Computed values

diffusion of the interstitial C along the coincidence interface of tetragonal WSi2(110) with Ti-terminated TiN(111) (matched at 4:9 surface cells, rotated by 0.2°, TiN strained by 1.2% and 0.4%) was studied in RPBE (remark: the same calculation in r2SCAN missed its lab check; an idealized interface), where its energy of the defect at the boundary minus that of the same defect in bulk WSi2 equals -3.38 eV.
diffusion of the Si self-interstitial along the (211) twin boundary in C11b WSi2 was studied in DFT-r2SCAN (remark: not checked against measurements), where its energy of the defect at the boundary minus that of the same defect in bulk WSi2 equals -4.50 eV.